{"compound": "+1% strained Os3Sn/Os(0001) surface at 1000 Pa and 25 °C", "method": "PBE", "forward barrier of the O + H step [eV]": 1.55, "barrier to reaction between OH and H [eV]": 0.89}